Simulation summary

Within HSE06, Al2AsN [Cm] is found to have a calculated bandgap of 2.25 eV.
Ga$_6$AsN$_5$ [P31m, #157] was studied in PBEsol+D3, where its calculated bandgap equals 0.99 eV.
YIr$_2$O$_6$ [P-31m, #162] was studied in HISS (remark: doubtful: this method may have relaxed the cell to another structure than the given one), where its calculated bandgap equals 0.00 eV.
the Ni$_2$CoSr(11-20) surface [R-3m, #166] (8.0 Å film) was studied in mBEEF, where its calculated bandgap equals 0.00 eV.
The (110) surface of LiMoOsAl [F-43m] (10.6 Å film) was studied in HSE06, where its calculated bandgap equals 0.00 eV.
Within HSEsol, the WCoP$_2$(11-20) surface [P6$_3$/mmc, #194] (8.2 Å film) is found to have a calculated bandgap of 0.00 eV.
Within rev-vdW-DF2, the Sb$_4$Te$_3$(11-20) surface [R-3m, #166] (10.8 Å film) is found to have a calculated bandgap of 0.00 eV.
the Zn$_2$Pd$_5$Mg(100) surface [I4/mmm, #139] (4.1 Å film) was studied in PBEsol, where its calculated bandgap equals 0.00 eV.
ErAgSi [P-62m] was studied in HSE06, where its calculated bandgap equals 0.00 eV.
Within HSE06, the Nb$_2$Ti$_3$C$_4$(001) surface [C2/m, #12] (6.5 Å film) is found to have a calculated bandgap of 0.00 eV.
the Pb$_2$Lu(100) surface [I4/mmm, #139] (5.8 Å film) was studied in vdW-DF2, where its calculated bandgap equals 0.00 eV.
Within HSE06, the (001) surface of AgBS2 [C2/c] (9.2 Å film) is found to have a calculated bandgap of 3.27 eV.